DFT results

Zn2WO4 (C2/c, #15) by WC → harmonic mean of the directional hole effective masses 0.449 m₀
BaSiF6(110) slab (Fm-3m, #225), 15.1-Å-thick slab by rev-vdW-DF2 → E_vac − E_VBM 7.36 eV
Al4Zr2C5 (R-3m, #166), point defect Fe_Al (site 2 of 2), sublattice concentration 1/12 by r2SCAN → energy of substitution 2.17 eV
NiI3 (R-3, #148) by LDA (remark: doubtful: the cells may differ in a second way, such as a distortion that only some of them made, so their differences needn't come from the stated change) → average DOS within approximately ±0.2 eV of the Fermi level 1.012 states/eV per atom
Pb6Se5Te (C2/m), (010) surface, 6.5 Å film by r2SCAN → work function 4.35 eV
HBiSe2O6 (Cmc21, #36), free-standing 2D crystal, 3 monolayers by HLE16 → calculated minimum vertical band gap 2.587 eV
Cr2Cu2SbS6 (C2/m, #12) by PBEsol (remark: doubtful) → conduction-band effective mass 0.61 m₀
AgGaOS(001) slab (P21/c, #14), 8.7-Å-thick slab by PBEsol → ⟨dNN⟩ 2.047 angstrom, slab thickness d between the centres of the outermost atoms 8.201 angstrom, minimum atomic pair distance r_min 1.744 angstrom
Ti2VCN2 (I4/mmm), Ni substituting for V, 1 in 5 by LDA → average DOS within approximately ±0.4 eV of the Fermi level 0.416 states/eV per atom
Mg5Cu4Zn(101) slab (P4/mmm, #123), 9.2-Å-thick slab by HSE06 → work function 3.77 eV
RuAl12 (Im-3, #204), neutral point defect V_Al, simulation box of 26 atoms by r2SCAN → mean outward displacement of first-shell atoms from the defect site -0.038 angstrom, maximum atomic displacement in the host lattice 0.193 angstrom
SrCaNF (R3m), (11-20) surface, 7.2 Å film by sX-LDA → E_vac − E_CBM 1.89 eV
Hf4PdCu (P4/mmm), (110) surface, 11.2 Å film by PET-MAD-S 1.6 (machine-learned potential) → E_surf 2.04 J m⁻²
La2Ni2GeSi (P-6m2), (11-20) surface, 6.1 Å film by HISS → calculated energy band gap 0.00 eV
MoWP2O8F2 (P-1, #2) by PBEsol (remark: doubtful: the cells may be in different spin or electronic states, so their differences needn't come from the stated change) → lattice parameter a 5.256 angstrom, cell length b 5.374 angstrom, lattice constant c 7.531 angstrom
GaPO2S2 (P1, #1), point defect I_S (site 1 of 2), sublattice concentration 1/12 by r2SCAN → total spin magnetic moment of the cell 1 μB, maximum local spin moment 0.132 μB